| crystal | space group | case | functional | remark | ¹⁴N Fermi contact hyperfine constant [MHz] | ¹⁴N dipolar HFCC A_dip (A∥ = A_iso + 2A_dip) [MHz] |
|---|---|---|---|---|---|---|
| wurtzite aluminium nitride | P6_3mc | complex of Mg at the Al position and Hf at the Al position, charge -1, spin 1/2, about Cs symmetry, nucleus: N with 3 Al at 1.87 to 1.89 Å and 1 Hf at 2.12 Å, 2.12 Å from the atom with the most spin | r²SCAN on HSE06 geometries | rough, as it's sensitive to the k-mesh; in a test radical the isotropic part was over 25% off the all-electron value | 7.99 | 1.31 |